Simulation summary

At the HSE06 ΔSCF on r²SCAN+rVV10 geometries level, a Cl atom (in Cl4Ta; bonded to Ta; one of 2 alike) of the adsorbed product of the step O-H* + TaCl5 → O-TaCl4* + HCl on a-HfO2 (6.7 OH/nm²) (coverage 0.84 per nm²) (remark: not checked against measurements; one small patch, and a learned potential made the glass; the product may have lower forms) shows a core-level Cl 2p3/2 binding-energy shift (relative to Cl bonded to Ta in gaseous TaCl5, a mean over 5 such atoms) of -2.48 eV.
According to r²SCAN ΔSCF on r²SCAN+rVV10 geometries, a Cl atom (bonded to Al; one of 2 alike) of intact adsorbed AlCl3 on bare Ge(100), with buckled dimers (p(2×2)) (coverage 0.78 per nm²) (remark: not checked against measurements) has a core-level Cl 2p3/2 binding-energy shift (relative to Cl bonded to Al in gaseous AlCl3) of -2.83 eV, an initial-state part of the Cl 2p3/2 shift (relative to Cl bonded to Al in gaseous AlCl3) of -1.21 eV and a final-state (screening) part of the Cl 2p3/2 shift (relative to Cl bonded to Al in gaseous AlCl3) of -1.62 eV.
At the r²SCAN ΔSCF on r²SCAN+rVV10 geometries level, a Cl atom (in CH3AlCl; bonded to Al; accepting an H bond from O) of the adsorbed product of the step O-H* + AlMe2Cl → O-AlMeCl* + CH4 on a-Ta2O5 (4.7 OH/nm²) (coverage 0.79 per nm²) (remark: not checked against measurements; one small patch, and a learned potential made the glass; the surface is metastable, as it has a lower form; the product may have lower forms) shows a core-level Cl 2p3/2 binding-energy shift (relative to Cl bonded to Al in gaseous AlMe2Cl) of -2.28 eV, an initial-state part of the Cl 2p3/2 shift (relative to Cl bonded to Al in gaseous AlMe2Cl) of -1.07 eV and a final-state (screening) part of the Cl 2p3/2 shift (relative to Cl bonded to Al in gaseous AlMe2Cl) of -1.21 eV.
According to PBEsol ΔSCF on r²SCAN+rVV10 geometries, a Cl atom (bonded to Si, and to Ti of the surface; one of 2 alike) of intact adsorbed SiHCl3 on hydroxylated anatase TiO2(001) at a terminal OH coverage of 4.7 nm⁻² (coverage 0.78 per nm²) (remark: not checked against measurements; the real surface's full reconstruction is left out) has a core-level Cl 2p3/2 binding-energy shift (relative to Cl bonded to Si in gaseous SiHCl3) of -2.02 eV.
At the PBEsol ΔSCF on r²SCAN+rVV10 geometries level, a Cl atom (in Cl5Si2; bonded to Si; Cl-Si 2.10 Å) of reacted Si2Cl6 (split into Cl5Si2 (on Ge) and Cl (on Si)) on (100)-oriented Si0.5Ge0.5 with a bare surface (tilted dimers, p(2×2) superstructure) (coverage 0.82 per nm²) (remark: not checked against measurements; one random arrangement of the alloy; other products may be lower) shows a core-level Cl 2p3/2 binding-energy shift (relative to Cl bonded to Si in gaseous Si2Cl6) of -1.35 eV.
According to RPBE ΔSCF on r²SCAN+rVV10 geometries, a Cl atom (in BCl2; bonded to B, and to Pt of the surface) of the adsorbed product of the step BCl3 → BCl2* + Cl* on adsorbate-free Pt (111) facet (coverage 0.94 per nm²) (remark: not checked against measurements; the program warned about the relaxation's electronic state; the product may have lower forms) has a core-level Cl 2p3/2 binding-energy shift (relative to Cl bonded to B in gaseous BCl3, after adding the adsorbate-free surface's work function) of -2.70 eV.
At the CCSD(T) with a fixed core hole on r²SCAN+rVV10 geometries level, a Cl atom (bonded to C) of gaseous chloromethane (CH3Cl) (isolated molecule) shows a core-level Cl 2p3/2 binding-energy shift (relative to Cl bonded to H in gaseous HCl) of -1.10 eV.